First-principles data

We ran G0W0+BSE on LaAlBr6 (No. 225) (remark: doubtful) and found that its binding energy of the lowest zero-momentum exciton is 0.776 eV and its refractive index at 589 nm including excitonic effects is 1.798.
We ran HSE06+BSE on PbCaF4 (No. 141) and found that its binding energy of the lowest zero-momentum exciton is 1.223 eV, its energy of the first bright exciton is 5.123 eV and its refractive index at 589 nm including excitonic effects is 1.813.
We ran HSE06+BSE on In2ZrBr6 (P-3m1) and found that its binding energy of the lowest zero-momentum exciton is 0.647 eV and its energy of the first bright exciton is 2.566 eV.
Experiment gives unstrained CaF2 (Fm-3m) an exciton binding energy of 1 eV (single crystal, from exciton peak to conduction band bottom, spectra accuracy about 0.6 eV, X-ray emission/quantum yield spectra). Experiment gives unstrained CaF2 (fluorite, Fm-3m) a refractive index of 1.434 (visible light). When calcium difluoride (No. 225) (-1% [110] uniaxial strain) is calculated with HSE06+BSE, the binding energy of the lowest zero-momentum exciton is 1.311 eV, the energy of the first bright exciton is 8.393 eV and the refractive index at 589 nm including excitonic effects is 1.574.